Calculated properties

| formula | symmetry | method | remark | energy of mixing from HfGa2Al3 and TiGa2Al3 in the P-4m2 structure [meV/atom] |
|---|---|---|---|---|
| ordered Hf0.5Ti0.5Ga2Al3 | I-42m, #121 | r²SCAN | doubtful: the cell and its end members may not have kept one structure | 5.933 |